Computed values

Calculations on heavily beryllium-doped 3C-SiC (F-43m, doping concentration 1.5×10²¹ cm⁻³, 3.12% C-site substitution) (periodic array of neutral dopants, at the undoped r2SCAN lattice, site symmetry -42m, no spin-orbit coupling) with HSE06 on r2SCAN geometries (remark: not checked against measurements; another form is close in energy, and other methods may prefer it; the valence band edge is ill-defined) yield a theoretical average energy of the next-to-lowest majority-spin dopant-induced band in the gap, from the valence band edge of 0.67 eV, a theoretical bottom of the second-lowest in-gap impurity band in the majority-spin channel, referenced to the valence band maximum of 0.46 eV, a theoretical E_max of the second-lowest majority-spin gap-state band above the VB edge of 0.79 eV, a filling of the second-lowest majority-spin impurity band in the gap of 100 %, a second-lowest majority-spin in-gap impurity-band weight on Be of 23 % and a weight of the second-lowest majority-spin in-gap impurity band on the atoms neighboring Be of 25 %.
With PBEsol ΔSCF on r2SCAN+rVV10 geometries, we obtain for a surface Zn atom (bonded to H, 2 F and 2 O; 0.9 Å below the adsorbate-free surface's top heavy atom) beside reacted B2H6 (rearranged) on fluorinated wurtzite ZnO(10-10), with 11.9 F per nm² (coverage 0.75 per nm²) (remark: its lab check passed, but had no case like this; the surface is metastable, as it has a lower form; other products may be lower) a Zn 2p3/2 core-level shift with respect to the substrate line of 0.59 eV.
With r2SCAN ΔSCF on r2SCAN+rVV10 geometries, we obtain for a Si atom (bonded to 3 H and N) of intact adsorbed SiH3(NiPr2) on bare β-Si3N4(0001) (coverage 0.67 per nm²) (remark: its lab check passed, but had no case like this; the surface is metastable, as it has a lower form; at best metastable, as a reacted form is lower) a Si 2p3/2 binding energy (referenced to the vacuum level of the adsorbate-free surface, calibrated to one measured line) of 107.62 eV, a Si 2p3/2 core-level shift with respect to the substrate line of 0.81 eV, an initial-state contribution to the Si 2p3/2 core-level shift relative to the substrate peak of 0.75 eV and a final-state contribution to the Si 2p3/2 core-level shift relative to the substrate peak of 0.06 eV.
Calculations on one Zn atom on a free-standing 1H-WSe₂ sheet with a WSe3 vacancy complex cut from the top side, three Se neighbours of the missing W being absent with HSE06+rVV10 on r2SCAN+rVV10 geometries (remark: not checked against measurements; leaving the opening costs more) yield an Ea for penetration of the sheet from above, from the landing site of 0.32 eV and a penetration barrier from below, relative to the landing site of 0.16 eV.
With HSE06-D3//r2SCAN+rVV10, we obtain for TiI₄/m-HfO₂(1̄11) (clean surface) (coverage 0.76 per nm², intact) (remark: not checked against measurements; at best metastable, as a reacted form is lower in r2SCAN+rVV10) an adsorption energy E_ads (negative = exothermic) of -3.97 eV.
With HSE06 hybrid DFT, we obtain for a mercury substitutional on germanium in argutite (germanium(IV) oxide) (in its lowest form at each charge) (remark: not checked against measurements) a relaxation volume for q = -1, EF at the VBM of 16.5 Å^3 and a relaxation volume of the defect with charge -1, electron chemical potential at the CBM of 8.0 Å^3.
Calculations on a beryllium substitutional on gallium paired with a vacancy on the nitrogen sublattice in wurtzite gallium mononitride (charge +2, Cs symmetry, local vibrational mode: the 2nd highest of 5) with HSE06 at r2SCAN's lattice yield a harmonic wavenumber of 798 1/cm.
With RPBE//rev-vdW-DF2, we obtain for the reaction Al(iPr-amd)Cl* → AlCl* + iPr-amd* on Al/Cu-terminated η2-CuAl(001) (axes b < c < a) (iPr-amd: N,N'-diisopropylacetamidinate) (remark: this method puts whole depositions too far uphill) a ΔE_rxn (species adsorbed separately) of -0.02 eV.
With r2SCAN on HSE06 geometries, we obtain for a titanium substitutional on aluminum paired with a zirconium substitutional on aluminum in wurtzite aluminium nitride (charge +1, spin 1/2, about Cs symmetry, nucleus: Al with 4 N at 1.87 to 1.90 Å, 2.96 Å from the atom with the most spin, mean of 2 alike) a ²⁷Al quadrupolar coupling constant of 3.79 MHz and a net spin within the atom's Voronoi cell of 0.002 electrons.
Calculations on an O atom (bonded to 1 In and 3 Zn; 2.93 Å from the defect) at an O vacancy holding one H (charge +1; as H on metal; the missing O was bonded to 1 In and 2 Zn; nearest metals Zn at 1.7 Å, Zn at 1.9 Å, In at 2.2 Å, Zn at 3.3 Å and Zn at 3.5 Å) in amorphous indium-zinc oxide (1:1 In:Zn) with r2SCAN meta-GGA (remark: such values missed their lab check; a learned potential made the glass) yield a ¹⁷O quadrupolar coupling constant C_Q of -2.04 MHz and an asymmetry ηQ of the quadrupole coupling tensor of 0.74.
Calculations on Ni₆₀Al₁₅O₂₅ as a non-crystalline solid (melt-quenched, begun with parallel moments) with r2SCAN on PBEsol geometries (remark: its elements have begun to separate, so it may depend on the cell's size; this functional tends to overestimate metals' moments; a learned potential made the glass) yield an average atomic moment magnitude of 0.45 μ_B and a largest local magnetic moment magnitude of 1.08 μ_B.
With r2SCAN ΔSCF, we obtain for an O atom (of a hydroxyl; neighbours Ga at 1.87 Å (which has 4 O), Ga at 2.22 Å (5 O); H at 0.969 Å; 0.97 Å from the defect) at interstitial H (charge +1; as a hydroxyl; nearest metals Ga at 2.4 Å, Ga at 2.7 Å, Ga at 3.1 Å, Ga at 3.3 Å and Ga at 3.3 Å) in glassy Ga₂O₃ (remark: a learned potential made the glass; without the cell's charged background, about 0.2 eV higher per unit of positive charge) an O 1s core-level binding energy shift relative to the O average in the defect-free film of 1.49 eV.
Calculations on a rutile TiO₂ supercell (16 formula units) containing 1 interstitial H plus 1 In substituting for Ti (lowest arrangement found, stress-free, space group P1, the ideal rutile cell's axes a ≤ b) with GGA-PBEsol (remark: the same calculation in r2SCAN+rVV10 missed its lab check; the rutile cell can't hold a distortion that may lower it; the cell is polar, so this may be a frozen ferroelectric's response; undoped rutile TiO2 comes out much too soft) yield a polar soft-mode frequency ωSM along a of 100 1/cm, a soft phonon frequency for polarization along b of 53 1/cm, a soft-mode frequency (E ∥ c) of 62 1/cm, a soft-mode share of the a-axis lattice permittivity of 0.11, a soft-mode fraction of the ionic dielectric constant along b of 0.22 and a soft-mode share of the c-axis lattice permittivity of 0.33.
Calculations on an O atom (bonded to 1 Ga and 3 Zn at 1.87 to 2.07 Å) in amorphous In-Ga-Zn-O (In:Ga:Zn = 1:1:4) (defect-free, quenched sample 6) with r2SCAN with semicore states (remark: such values missed their lab check; a learned potential made the glass) yield a ¹⁷O quadrupolar coupling constant C_Q of -2.68 MHz.
With r2SCAN+rVV10, we obtain for the band of the C-C stretch of CH3 bonded to C (the lower in wavenumber of 2 such; 3 modes per cell) at the reacting site after the step O-H* + Hf(OiPr)4 → O-Hf(OiPr)3* + iPrOH on Q³ α-cristobalite SiO₂(101) surface (4.9 SiOH nm⁻²) (1.6 nm² cell) (remark: such values missed their lab check in r2SCAN+rVV10; the product may have lower forms) an intensity-weighted band centre (harmonic) of 843 1/cm and a harmonic wavenumber ν̃ of the deuterated analogue (D instead of H) of 729 1/cm.
Calculations on the reaction Co(acac)2* → Co(CH3C(O)CHC(CH2)O)(acac)* + H* on Co/Si-terminated CoSi(100) precovered with 6.4 Cl per nm² (1.56 nm² cell, acac: acetylacetonate) with harmonic transition-state theory on RPBE//rev-vdW-DF2 (remark: any barrier to entering the layer is left out; may be too fast, as any rise to the separated fragments isn't counted) yield a log10 of the reactive uptake coefficient at 300 °C, excluding site blocking by the layer of -31.7.
With PBEsol on HSE06 geometries, we obtain for an O vacancy (charge 0; 0.6 Å into the amorphous In3GaZn2O8 from the interface; nearest its centre are Al at 1.6 Å, In at 1.8 Å and Ga at 2.4 Å) in a stack of amorphous In₃GaZn₂O₈ with an amorphous Al₂O₃ overlayer (remark: atoms' shifts narrowly missed their lab check; one small model of the interface) an initial-state O 1s BE with the defect minus that without it, for one atom 2.7 Å from the defect center of 0.25 eV, an initial-state O 1s BE with the defect minus that without it, for one atom 2.9 Å from the defect center of 0.03 eV, an average initial-state O 1s BE shift due to the defect for 2 atoms 3.0 Å from its center of 0.01 eV, an initial-state Al 2p BE with the defect minus that without it, for one atom 3.0 Å from the defect center of 0.33 eV, an initial-state Al 2p BE with the defect minus that without it, for one atom 3.1 Å from the defect center of -0.03 eV and an initial-state O 1s BE with the defect minus that without it, for one atom 3.1 Å from the defect center of 0.38 eV.
With harmonic transition-state theory on RPBE//rev-vdW-DF2, we obtain for Ni(tmeda)Cl₂* + Al(CH₃)₃* → Ni(tmeda)Cl* + Al(CH₃)₃Cl* over Al-terminated NiAl(100) (tmeda: tetramethylethylenediamine) (remark: a bond is so stretched that an adsorbate may be little more than its pieces; the barrier may be far too high, as the path may not begin at the reactant's lowest pose; only an estimate, as no saddle converged) a log₁₀(k_−1/s⁻¹), reverse step, per site with θ = 1 for each reacting adsorbate, T = 300 °C of 8.5.
Calculations on a zirconium substitutional on tungsten in W₂C (tungsten hemicarbide) (P3̄1m) (rich limits set by the pure elements or spontaneous vacancies, ignoring other compounds) with optB86b-vdW on r2SCAN geometries (remark: not checked against measurements) yield a heat of solution of bulk zirconium at the W-rich limit of -1.30 eV and a heat of solution of bulk zirconium at the C-rich limit of -1.38 eV.
With HSE06 on r2SCAN geometries, we obtain for BN in the cubic F-43m structure with 1.56% of the B atoms replaced by Si (1.3×10²¹ cm⁻³) (periodic array of neutral dopants, at the undoped r2SCAN lattice, no spin-orbit coupling) (remark: not checked against measurements) a zone-folding-corrected Fermi velocity ratio vF(doped)/vF(undoped band) of 1.01, a Bloch spectral weight of the unfolded band at the Fermi level EF of 95 %, a site-projected band weight on Si (Fermi surface) of 6.9 % and a projected weight of the undoped band on the atom to be replaced, at the Fermi surface of 0.9 %.
Calculations on interstitial O near the Al₂O₃/Ge(001) interface (0.1 Å into the amorphous Al2O3 from interface 2, the lower (001) face of Ge against Al2O3, bonded to 1 Al + 2 Ge at charge 0, bonded to 2 Ge at charge -2) with HISS (remark: one site in one model; shallow levels aren't counted; the defect moves or rebonds away from this site) yield a defect charge stable across the Ge bandgap of 0.00 e.
With HISS, we obtain for a rhenium substitutional on aluminum in sapphire (aluminum(III) oxide) (net spin 2 μB at charge 0 and 1 μB at charge -1) (remark: such barriers missed their lab check, and real ones can be far lower) a classical e⁻ capture barrier (CCD curve crossing, q_initial = 0) of 0.61 eV and an electron capture barrier from Marcus theory (initial charge state 0) of 0.50 eV.
Calculations on Si(OEt)4 adsorbed on bare θ-TaN(0001), ending in Ta (coverage 1.12 per nm², intact) with r2SCAN+rVV10 (remark: the surface is metastable, as it has a lower form; at best metastable, as a reacted form is lower in r2SCAN+rVV10) yield a shortest bond length between an H atom of the adsorbate and an Ta atom of the surface of 2.25 Å, a shortest bond length between an O atom of the adsorbate and an Ta atom of the surface of 2.10 Å, a largest-magnitude change in Si-O bond length on adsorption (signed) of 0.188 Å, a largest-magnitude change in C-O bond length on adsorption (signed) of 0.022 Å and a largest-magnitude change in C-H bond length on adsorption (signed) of 0.020 Å.
With r2SCAN meta-GGA, we obtain for an O atom (bonded to 1 Ga and 3 Zn; 3.52 Å from the defect) at an O vacancy (charge +2; the missing O was bonded to 1 Ga and 2 Zn; nearest metals Zn at 1.8 Å, Ga at 1.9 Å, Zn at 2.2 Å, Ga at 3.1 Å and Zn at 3.4 Å) in amorphous gallium-zinc oxide (1:2 Ga:Zn) (remark: such values missed their lab check; a learned potential made the glass; includes a lasting rearrangement of the glass) a ¹⁷O quadrupolar coupling constant C_Q of 3.44 MHz and an asymmetry ηQ of the quadrupole coupling tensor of 0.81.